First-principles data

Crystal & Case & Functional & Remark & Energy change on moving the solute from an interstitial site in bulk Ru to the segregation site [eV] \\
\hline
N at the (11-24)[1-100] symmetric tilt grain boundary in hcp Ru & substituting for Ru 0.9 Å from the boundary plane, one solute atom per 0.65 nm² & r²SCAN & this method missed its lab check; the solute relaxes over 1 Å off that site & -0.79 \\